Calculated properties

| Formula | Case | Method | Remark | Electronic density of states near the Fermi level (within about 0.2 eV) [states/eV per atom] |
|---|---|---|---|---|
| ScAu2 | (001) film, about 13 Å thick, with Li for the outermost Au | DFT (PBE) | doubtful | 0.522 |